Within rev-vdW-DF2, CHCCHCHC adsorbed on the N termination of epsilon-TaN(10-11) is found to have a minimum adsorbate–surface C–Ta distance of 2.13 Å, a longest C-C bond length in the adsorbate of 1.46 Å and a d<sub>max</sub>(C-H) within the adsorbate of 1.11 Å.